Computed values

r²SCAN+U predicts that CsF6MoZn in Imma has a m*_h,b of 1.5 m_0 and a hole mass along the a-axis of 21 m_0. r2SCAN predicts that CuO2SeSr2 in P4/mmm has a hole effective mass in the ab plane of 0.64 m_0 and a c-axis hole effective mass of 23 m_0. r2SCAN predicts that Na4CaSi2Se6 in C2 has a hole mass along the a-axis of 1.1 m_0, a m*_h,b of 5.1 m_0 and a hole effective mass perpendicular to the ab plane of 7.2 m_0. r²SCAN+rVV10 gives Ag2AlScTe4 in I-4 a hole effective mass in the ab plane of 2.9 m_0 and a c-axis hole effective mass of 3.8 m_0. r²SCAN+rVV10 gives C16H14CdO7 in P-1 a hole eff. mass (3° from a) of 21 m_0. r²SCAN+rVV10 gives AsCa4ClSe2 in I4/mmm a hole effective mass in the ab plane of 0.89 m_0 and a c-axis hole effective mass of 0.62 m_0. r²SCAN+U+rVV10 predicts that Br6FeSrTl2 in P-1 has a hole effective mass at 3° from the c axis of 2.6 m_0 and a hole effective mass at 24° from the normal to the bc plane of 30 m_0. r2SCAN predicts that AgF6Rb2Y in P21/c has a hole effective mass perpendicular to the ab plane of 3.3 m_0, a m*_h,b of 9.8 m_0 and a hole mass along the a-axis of 9.9 m_0. r2SCAN gives B5K3O10Zn in P21/c a hole effective mass at 12° from the normal to the bc plane of 9.2 m_0, a hole effective mass at 12° from the c axis of 11 m_0 and a m*_h,b of 42 m_0. r2SCAN predicts that Cs3EuSb2O6 in P-3m1 has a hole effective mass in the ab plane of 4.1 m_0 and a c-axis hole effective mass of 2.8 m_0. r2SCAN predicts that Fr2MgH4 in I4/mmm has a hole effective mass in the ab plane of 1.3 m_0 and a c-axis hole effective mass of 0.87 m_0. r²SCAN+U predicts that AgF6Ni in P21/c has a hole effective mass perpendicular to the ab plane of 0.69 m_0, a m*_h,b of 2.4 m_0 and a hole mass along the a-axis of 2.5 m_0. r2SCAN gives KO8P2Te in P-3 a hole effective mass in the ab plane of 10 m_0 and a c-axis hole effective mass of 15 m_0. r2SCAN predicts that BaHfWN4 in P21/m has a m*_h,b of 0.57 m_0, an effective mass of holes at an angle of 15° to [10−1] of 8.2 m_0 and a hole effective mass along [101] of 45 m_0. r2SCAN gives CuZnV2O7 in C2 a m*_h,b of 13 m_0, a hole eff. mass (11° from a) of 17 m_0 and a valence-band hole effective mass at an angle of 11° to the reciprocal axis c* of 28 m_0. r²SCAN+rVV10 gives AlGeSe in R-3m a hole effective mass in the ab plane of 0.27 m_0.